First-principles data

Q: What does r2SCAN meta-GGA give for the 119Sn Mössbauer spectrum of Mn₄AlSnC₂ [P6̄m2]?
A: The Sn Mössbauer isomer shift with respect to CaSnO₃ or SnO₂ is 2.12 mm/s, the quadrupole splitting (QS) at the Sn site is 1.23 mm/s, the main component Vzz of the EFG tensor at Sn is -14.9 ×10²¹ V/m² and the quadrupole asymmetry parameter for tin is 0.00.

Task: estimate the r2SCAN+rVV10 result for the 119Sn Mössbauer spectrum of SnSe (stannous selenide) [Cmcm].
Answer: Sn Mössbauer isomer shift with respect to CaSnO₃ or SnO₂ 3.30 mm/s, quadrupole splitting (QS) at the Sn site 1.40 mm/s, main component Vzz of the EFG tensor at Sn -15.2 ×10²¹ V/m² and quadrupole asymmetry parameter for tin 0.86

Q: What does r2SCAN meta-GGA give for the 119Sn Mössbauer spectrum of Sr₃In₄Sn₂ [C2/m]?
A: The Sn Mössbauer isomer shift with respect to CaSnO₃ or SnO₂ is 1.91 mm/s, the quadrupole splitting (QS) at the Sn site is 1.52 mm/s, the main component Vzz of the EFG tensor at Sn is -18.0 ×10²¹ V/m² and the quadrupole asymmetry parameter for tin is 0.33.

Task: estimate the r2SCAN meta-GGA result for the 119Sn Mössbauer spectrum of LaPd₅Sn [P4/mmm].
Answer: Sn Mössbauer isomer shift with respect to CaSnO₃ or SnO₂ 1.62 mm/s, quadrupole splitting (QS) at the Sn site 0.22 mm/s, main component Vzz of the EFG tensor at Sn -2.65 ×10²¹ V/m² and quadrupole asymmetry parameter for tin 0.00

Task: estimate the r2SCAN meta-GGA result for the 119Sn Mössbauer spectrum of LiPmPtSn [F4̄3m].
Answer: Sn Mössbauer isomer shift with respect to CaSnO₃ or SnO₂ 1.59 mm/s and quadrupole splitting (QS) at the Sn site 0.00 mm/s

Q: What does r2SCAN+rVV10 give for the 119Sn Mössbauer spectrum of ZnGaSnSb₃ [Imm2]?
A: The Sn Mössbauer isomer shift with respect to CaSnO₃ or SnO₂ is 1.99 mm/s, the quadrupole splitting (QS) at the Sn site is -0.41 mm/s, the main component Vzz of the EFG tensor at Sn is 4.67 ×10²¹ V/m² and the quadrupole asymmetry parameter for tin is 0.54.

Q: What does r2SCAN meta-GGA give for the 119Sn Mössbauer spectrum of Ti₁₂Zn₃Sn [Pmmm]?
A: The Sn Mössbauer isomer shift with respect to CaSnO₃ or SnO₂ is 1.55 mm/s, the quadrupole splitting (QS) at the Sn site is -0.14 mm/s, the main component Vzz of the EFG tensor at Sn is 1.64 ×10²¹ V/m² and the quadrupole asymmetry parameter for tin is 0.27.

Q: What does r2SCAN meta-GGA give for the 119Sn Mössbauer spectrum of Zr₅SnSi₂ [I4/mcm]?
A: The Sn Mössbauer isomer shift with respect to CaSnO₃ or SnO₂ is 1.63 mm/s, the quadrupole splitting (QS) at the Sn site is -0.32 mm/s, the main component Vzz of the EFG tensor at Sn is 3.89 ×10²¹ V/m² and the quadrupole asymmetry parameter for tin is 0.00.

Q: What does r2SCAN meta-GGA give for the 119Sn Mössbauer spectrum of Ce₆PuCoSn₂ [Fm3̄m]?
A: The Sn Mössbauer isomer shift with respect to CaSnO₃ or SnO₂ is 1.85 mm/s, the quadrupole splitting (QS) at the Sn site is 0.00 mm/s, the main component Vzz of the EFG tensor at Sn is 0.012 ×10²¹ V/m² and the quadrupole asymmetry parameter for tin is 0.00.

Task: estimate the r2SCAN meta-GGA result for the 119Sn Mössbauer spectrum of Pt₆CuSn [P4/mmm].
Answer: Sn Mössbauer isomer shift with respect to CaSnO₃ or SnO₂ 1.33 mm/s, quadrupole splitting (QS) at the Sn site -0.05 mm/s, main component Vzz of the EFG tensor at Sn 0.56 ×10²¹ V/m² and quadrupole asymmetry parameter for tin 0.00

Q: What does r2SCAN meta-GGA give for the 119Sn Mössbauer spectrum of TiNbSnC [P6₃mc]?
A: The Sn Mössbauer isomer shift with respect to CaSnO₃ or SnO₂ is 1.99 mm/s, the quadrupole splitting (QS) at the Sn site is 2.31 mm/s, the main component Vzz of the EFG tensor at Sn is -27.8 ×10²¹ V/m² and the quadrupole asymmetry parameter for tin is 0.00.

Task: estimate the r2SCAN+rVV10 result for the 119Sn Mössbauer spectrum of In₆SnBi₄ [P6̄m2].
Answer: Sn Mössbauer isomer shift with respect to CaSnO₃ or SnO₂ 2.85 mm/s